ordered Ga<sub>0.75</sub>Al<sub>0.25</sub>P [#215], C<sub>Al</sub>, atomically ordered alloy
functional: DD-RSH-CAM
nearest-neighbour C–P distance, charge state +1: 1.97 Å
carbon displacement from the lattice site in the +1 charge state: 0.02 Å
nearest-neighbour C–P distance, charge state -1: 1.82 Å
carbon displacement from the lattice site in the -1 charge state: 0.78 Å